Computed values

Crystal	Space group	Case	Theory	Result
NiAuSn8	No. 21	biaxial ε∥ = +1%, (001) plane	DFT (LDA)	longest Ni bond length in the first coordination shell 2.680 Å; lattice strain Δd/d0 of the (001) planes -0.642 %
Fe2PtNi5	No. 25	-	DFT-PBEsol	longest Ni bond length in the first coordination shell 2.577 Å
MnCoNi6	No. 25	uniaxial strain ∥ [001]: +1.5%	DFT-PBE	longest Ni bond length in the first coordination shell 2.606 Å; mean strain normal to the load axis -0.419 %
orthorhombic TiNiSi	Pnma	-1.5% biaxial strain in the (100) plane	DFT-PBE	longest Ni bond length in the first coordination shell 2.908 Å; lattice strain Δd/d0 of the (100) planes 1.175 %
Ni2InSb	No. 71	pressure: 8 GPa	DFT-PBE	longest Ni bond length in the first coordination shell 3.137 Å; relative volume change -6.461 %
NiZnAl2	P21/m	+2% biaxial strain in the (010) plane	DFT-PBE	longest Ni bond length in the first coordination shell 2.892 Å; lattice strain Δd/d0 of the (010) planes -1.990 %
Ni3Cu3Sn2	No. 25	-	DFT-PBE	longest Ni bond length in the first coordination shell 2.818 Å
CoNiB	No. 46	-	DFT-PBE	longest Ni bond length in the first coordination shell 2.685 Å
CaHfNi4Si4	No. 12	uniaxial strain ∥ [100]: -2%	DFT-PBEsol	longest Ni bond length in the first coordination shell 2.318 Å; mean strain normal to the load axis 0.782 %
Zr2TiNiSi4	No. 6	biaxial ε∥ = -1.5%, (100) plane	DFT-PBE	longest Ni bond length in the first coordination shell 2.473 Å; lattice strain Δd/d0 of the (100) planes 1.585 %
Fe4PtPdNi2	No. 25	biaxial ε∥ = -3%, (100) plane	DFT-PBEsol	longest Ni bond length in the first coordination shell 2.601 Å; lattice strain Δd/d0 of the (100) planes 3.802 %
Fe5Ni	Cmmm	-	DFT-PBE	longest Ni bond length in the first coordination shell 2.488 Å
PdNi6	Immm	-0.8% biaxial strain in the (010) plane	DFT-PBEsol	longest Ni bond length in the first coordination shell 2.761 Å; lattice strain Δd/d0 of the (010) planes 1.051 %
Ag4CuNiSn2	No. 6	biaxial ε∥ = +1.6%, (100) plane	DFT-PBE	longest Ni bond length in the first coordination shell 3.224 Å; lattice strain Δd/d0 of the (100) planes -2.095 %
Pd2Ni6GeSi7	Pm	-2.25% uniaxial strain along [010]	DFT-PBEsol	longest Ni bond length in the first coordination shell 2.876 Å; mean strain normal to the load axis 1.055 %
Fe3PtNi8	No. 47	biaxial ε∥ = -1.5%, (100) plane	DFT-PBEsol	longest Ni bond length in the first coordination shell 2.583 Å; lattice strain Δd/d0 of the (100) planes 1.717 %
NiPdSi2	No. 4	pressure: 4 GPa	DFT-PBEsol	longest Ni bond length in the first coordination shell 2.775 Å; relative volume change -2.098 %
CoNiSi2	No. 4	uniaxial strain ∥ [001]: +3%	DFT-PBE	longest Ni bond length in the first coordination shell 2.831 Å; mean strain normal to the load axis -0.950 %
Pt4PdNi3Si8	No. 6	biaxial ε∥ = -2.4%, (001) plane	DFT (LDA)	longest Ni bond length in the first coordination shell 2.870 Å; lattice strain Δd/d0 of the (001) planes 2.698 %
Ni3Ga2Sn2	No. 8	uniaxial strain ∥ [100]: +2%	DFT-PBE	longest Ni bond length in the first coordination shell 2.833 Å; mean strain normal to the load axis -0.626 %
Pd5NiGe3	Amm2	-0.8% biaxial strain in the (001) plane	DFT-r2SCAN	longest Ni bond length in the first coordination shell 2.389 Å; lattice strain Δd/d0 of the (001) planes 1.037 %
FeCoPdNi	Pmmm	+3% biaxial strain in the (100) plane	DFT-PBEsol	longest Ni bond length in the first coordination shell 2.648 Å; lattice strain Δd/d0 of the (100) planes -3.771 %
MnP-type NiSi	No. 62	pressure: 2 GPa	DFT-PBEsol	longest Ni bond length in the first coordination shell 2.651 Å; relative volume change -1.049 %
FePtPdNi	Cmmm	+0.75% biaxial strain in the (001) plane	DFT-PBE	longest Ni bond length in the first coordination shell 2.838 Å; lattice strain Δd/d0 of the (001) planes -0.583 %
CoNi3Ge2Si2	No. 25	uniaxial strain ∥ [010]: -3.6%	DFT-r2SCAN	longest Ni bond length in the first coordination shell 2.709 Å; mean strain normal to the load axis 1.914 %
MnP-type NiGe	-	biaxial ε∥ = -2%, (010) plane	DFT-PBE	longest Ni bond length in the first coordination shell 2.815 Å; lattice strain Δd/d0 of the (010) planes 2.552 %
CoNi2Cu	No. 10	uniaxial strain ∥ [010]: -2.4%	DFT-PBEsol	longest Ni bond length in the first coordination shell 2.484 Å; mean strain normal to the load axis 0.677 %
Ni3Ag3Al2	No. 25	-	DFT-PBE	longest Ni bond length in the first coordination shell 2.952 Å
NiCu7	No. 65	pressure: 16 GPa	DFT-PBE	longest Ni bond length in the first coordination shell 2.495 Å; relative volume change -8.405 %
RuNi3Ge3Si	No. 6	biaxial ε∥ = -1.2%, (001) plane	DFT-PBEsol	longest Ni bond length in the first coordination shell 2.836 Å; lattice strain Δd/d0 of the (001) planes 1.195 %
AgCu3Ni2Sn2	Pm	-1% biaxial strain in the (001) plane	DFT-PBEsol	longest Ni bond length in the first coordination shell 2.951 Å; lattice strain Δd/d0 of the (001) planes 1.143 %
Ti2Ni2GeSi3	Pm	-2% uniaxial strain along [100]	DFT-PBE	longest Ni bond length in the first coordination shell 2.482 Å; mean strain normal to the load axis 0.853 %